Simulation summary

formula; symmetry; case; functional; remark; result
Cd₂HgZnS₄; R3m; ε_[1-100] = +3%, uniaxial; DFT-PBEsol; without LO-TO splitting; top zone-centre optical mode 318 cm^-1
NaBO₂ (sodium metaborate); C2/c; -; r2SCAN+D3(BJ); doubtful; harmonic mean of the directional hole effective masses 3.964 m₀
TiSnS₂Te₂; C2; -; PET-OMat-S (machine-learned potential); -; bulk modulus 5 GPa
Ni₃In₂Se₂ shandite; -; biaxially strained by -0.75% in the (11-20) plane; PBEsol+DMFT; -; "largest long-lived d-shell local moment in the paramagnetic state 0.075 μ_B; largest instantaneous d-shell moment m_inst 0.980 μ_B; quasiparticle mass enhancement 1/Z 1.295"